Calculated properties

crystal & system & functional & average interfacial Mo-H bond length (added atoms to substrate) [Å] \\
\hline
bcc Mo(211) after random deposition of 8.2 H atoms/nm² and subsequent annealing & mean of 2 samples, 146 Å² surface cell & DFT (r2SCAN) & 1.93 \\
(100)-oriented cubic A15 Mo3Si with one H* adsorbate per cell on its Mo/Si terminating plane & 95 Å² surface cell & DFT (r2SCAN) & 1.90 \\